{"formula": "V_Ga near the interface of SiO₂ on polar Al₀.₂₅Ga₀.₇₅N surfaces", "case": "site 5.8 Å inside Al₀.₂₅Ga₀.₇₅N from interface 1, where the metal face (0001) of Al₀.₂₅Ga₀.₇₅N meets SiO₂, with 4 N nearest neighbours", "xc": "DFT-HSE06", "remark": "one site in one model; the defect moves or rebonds away from this site; not converged with the cell's size; an unsure charge correction; this method missed its lab check", "thermodynamic charge transition level ε(+4/+3) referenced to the Al₀.₂₅Ga₀.₇₅N valence band maximum [eV]": 0.29, "distance below the Al₀.₂₅Ga₀.₇₅N CBM of the Fermi level at which charge states +4 and +3 have equal formation energy [eV]": 3.43, "(+4/+3) charge transition level above the VBM of amorphous SiO₂ [eV]": 1.19, "thermodynamic transition level (+4/+3), energy below the conduction band minimum of amorphous SiO₂ [eV]": 6.29, "thermodynamic charge transition level ε(+3/+2) referenced to the Al₀.₂₅Ga₀.₇₅N valence band maximum [eV]": 0.86, "distance below the Al₀.₂₅Ga₀.₇₅N CBM of the Fermi level at which charge states +3 and +2 have equal formation energy [eV]": 2.86}
{"formula": "interstitial H near the interface of Al2O3 on Al0.25Ga0.75N(0001)", "case": "5.1 Å into the amorphous Al2O3 from interface 1, the Ga face, (0001), of Al0.25Ga0.75N against Al2O3, bonded to 1 O at charge +1, bonded to 2 Al at charge -1", "xc": "DFT-HSE06", "remark": "one site in one model; its depth differs with its charge; this method missed its lab check", "thermodynamic charge transition level ε(+1/-1) referenced to the Al₀.₂₅Ga₀.₇₅N valence band maximum [eV]": 3.22, "distance below the Al₀.₂₅Ga₀.₇₅N CBM of the Fermi level at which charge states +1 and -1 have equal formation energy [eV]": 0.49, "(+1/-1) charge transition level above the VBM of amorphous Al₂O₃ [eV]": 3.85, "thermodynamic transition level (+1/-1), energy below the conduction band minimum of amorphous Al₂O₃ [eV]": 1.59}
{"formula": "substitutional Al on the Si site near the interface of Si₃N₄ on the polar faces of Al₀.₂₅Ga₀.₇₅N", "case": "interface 1, a-Si₃N₄ on the metal face of Al₀.₂₅Ga₀.₇₅N(0001), 1.7 Å into the Si₃N₄, site coordinated by 4 N", "xc": "DFT-r2SCAN", "remark": "one site in one model; one charge is only metastable; the glass itself may hold the carrier; involves a charge at which the stack's own anions bond to each other; the same calculation in HSE06 missed its lab check", "thermodynamic charge transition level ε(+1/0) referenced to the Al₀.₂₅Ga₀.₇₅N valence band maximum [eV]": -0.19}